Crystal  Case  Functional  Remark  Result
Si(111) whose top-layer Si atoms each carry one H  etch step (*Si)SiH2Cl → *SiH + SiHCl(g) (SiHCl leaving), 1.15 nm² cell  r²SCAN+rVV10  -  ZPE correction to the reaction energy with products fully separated -0.11 eV
Si0.5Ge0.5(100)-(2×1), with one H on each dimer atom  etch step (*Si)SiH3 + H(g) → *Si• + SiH4(g) (H• breaking the last Si-Si back bond; once the site has reacted with 2 H2), at a site where one Si atom starts bonded to H at 1.49, H at 1.49, H at 1.49, Si at 2.35 Å, 1.22 nm² cell  r²SCAN+rVV10  one random arrangement of the alloy  ΔE_ZPE for the reaction, from isolated reactants to isolated products 0.14 eV